samarium vanadium oxide SmVO4 in P6222, temperature: 1200 by PET-OMat corrected by r²SCAN => size of the mean linear thermal expansion from 300 to 1200 K 4.6 10⁻⁶/K
gallium vanadium oxide GaVO4 in Fd-3m, temperature: 1200 by PET-MAD corrected by r²SCAN => size of the mean linear thermal expansion from 300 to 1200 K 8.8 10⁻⁶/K